Simulation summary

P42/nmc tetragonal Hf0.5Zr0.5O2:(Gd,F), Gd on 3.12% of cation sites, F on 1.56% of anion sites, stress-free, Zr16Hf15GdO63F SQS supercell, one configuration / hybrid DFT (HSE06) (remark: not checked against measurements; 4f levels left out) / calculated VBM–CBM gap (counting any defect levels): 5.95 eV
substitutional Hf at the Mo site 5.0 Å below the Si-terminated (112) surface of tetragonal MoSi2 / rev-vdW-DF2 (remark: this method missed its lab check on pure metals) / formation energy of substitutional Hf on the Mo site (referenced to the elemental solids): 1.06 eV
Cu2O(100) with bridging OH at an areal density of 5.6/nm², standing in for copper's native oxide, reaction [C2H3O2]* + Ru(EtCp)2 → EtCp* + [C2H3O2]Ru(EtCp)* (Ru(EtCp)2 = bis(ethylcyclopentadienyl)ruthenium) at a full inhibitor layer of acetic acid (bound by AcOH + OH* → C2H3O2* + H2O; 5.6 per nm²), less one molecule per cell,, supercell area 1.43 nm², p_gas = 10 Pa / transition-state theory on r²SCAN+rVV10 (remark: not checked against measurements; from a constrained structure, not a true saddle; the constraint may raise the top; the product can fall back, so it assumes a further step that takes 1 s; with estimated vibrations) / log10 of the net rate per site in s⁻¹ at 150 °C, ignoring competing reactions: -36.6 / log10 of the net rate per site in s⁻¹ at 250 °C, ignoring competing reactions: -32.4 / log10 of the net rate per site in s⁻¹ at 350 °C, ignoring competing reactions: -29.5
the reaction 3 Ir(EtCp)(cod)(g) + 5 SiH3CH3(g) → Ir3Si5(s) + 3 cyclo[C(CHCH3)CHCHCHCH](g) + 3 CHCCCH(g) + 17/2 C2H2(g) + 23 H2(g), cod: 1,5-cyclooctadiene / optB88-vdW//rev-vdW-DF2 (remark: this method missed its lab check, putting depositions too far uphill) / electronic energy change of the reaction, ΔE: 35.93 eV / Gibbs free energy of reaction at 200 °C and 1 bar partial pressure of each gas: 11.16 eV / Gibbs free energy of reaction at 300 °C and 1 bar partial pressure of each gas: 6.95 eV / Gibbs free energy of reaction at 400 °C and 1 bar partial pressure of each gas: 2.66 eV
gaseous Mo(Me-amd)⁺, quintet, cation of: (N,N'-dimethylacetamidinato)molybdenum / ωB97X-D3(BJ) / net Hirshfeld charge on the Mo atom: 0.80 e / Hirshfeld charge on the N,N'-dimethylacetamidinato ligand: 0.20 e / Hirshfeld N_α − N_β for the Mo atom: 3.74 / Hirshfeld spin population on the N,N'-dimethylacetamidinato ligand: 0.27
a free-standing (100) film of 6 cation layers cut from non-polar orthorhombic (Pbcn) HfO2, indexed on a 4.9 × 5.7 × 5.2 Å cell, with 1 × (O replaced by 2 F) on each face per 30 Å² cell / r²SCAN+rVV10 (remark: not checked against measurements; the k-mesh can miss a band edge) / average ionization potential of the two surfaces: 8.72 eV / depth of the conduction band minimum below the vacuum level, averaged over both faces: 3.43 eV / calculated VBM–CBM gap (counting any surface states): 5.29 eV
aqueous-phase deprotonation [Cu(C3H4N2)(H2O)5]²⁺ → [Cu(C3H4N2)(OH)(H2O)3]⁺ + H⁺ + H2O, ligand, in any protonation state: pyrazole / r²SCAN-D4/SMD//B3LYP-D4 with no outer waters and a literature proton hydration energy (remark: the same calculation in ωB97M-V/SMD missed its lab check; the method's mean absolute error on like measurements is 4.0 log units) / ionisation constant pKa at 25 °C: 4.2
amorphous InGaZnO4 with an unpassivated surface, etch step *In + *OH + HF(g) → *In-F + H2O(g) (HF turning OH into H2O, with its F going to In; once the site has reacted with 1 HF), 1.16 nm² supercell / RPBE//r²SCAN+rVV10 (remark: not checked against measurements; one patch of a glass that a learned potential made) / energy of adsorption before the reaction step (negative if bound): -0.17 eV / reaction energy at infinite separation of both reactants and products: -0.13 eV / energy of reaction from the isolated reactants to the adsorbed products, without desorption: -0.09 eV / ΔE_des of the gaseous product: -0.03 eV
ytterbium-doped ZrO2 in the polar Pca2_1 phase, Yb on 12.5% of cation sites with compensating V_O on 3.12% of O sites, stress-free, Zr28Yb4O62 SQS supercell, one configuration / HSE06 on r²SCAN+rVV10 geometries (remark: not checked against measurements; 4f levels left out) / calculated VBM–CBM gap (counting any defect levels): 5.18 eV
Mo(NH)Br on β-Mo2N(001) with both Mo and N atoms in the terminating layer / optB88-vdW//rev-vdW-DF2 (remark: the same calculation in rev-vdW-DF2 missed its lab check) / formation energy relative to Mo(s), HBr(g), NH3(g) and H2(g): -1.99 eV
vacuum-separated ZrO2 (011) slab containing 8 cation planes and constructed from the non-centrosymmetric orthorhombic structure (space group Pca2_1), polar c direction, ε_∥ = -3% (biaxial), each 36 Å² cell carrying 1 extra OH⁻ on its positive surface and 1 extra H⁺ on its negative surface / HSE06 on r²SCAN+rVV10 geometries (remark: not checked against measurements) / energy of the equally strained parent crystal relative to the unstrained bulk monoclinic (P21/c) phase: 129.7 meV per cation
amorphous In-Zn oxide (In:Zn = 1:3), O atom (of a hydroxyl; neighbours Zn at 1.97 Å (which has 4 O), Zn at 2.17 Å (5 O), Zn at 2.37 Å (5 O); H at 0.985 Å; 0.98 Å from the defect) at interstitial H (charge -1; as a hydroxyl; nearest metals Zn at 2.3 Å, Zn at 2.4 Å, Zn at 2.5 Å, Zn at 2.7 Å and Zn at 2.9 Å) / DFT (r2SCAN) (remark: not checked against measurements; a learned potential made the glass; it may ionize in a larger cell; metals trap two of the electrons, and in HSE06 such forms are almost never as stable as charge +1; includes a lasting rearrangement of the glass; without the cell's charged background, about 0.2 eV higher per unit of positive charge; with the core hole its sign may differ) / ΔE_B(O 1s, initial state) with respect to the pristine-film O average: -0.35 eV / O 1s binding energy shift in the initial-state approximation, relative to the same atom without the defect: -0.13 eV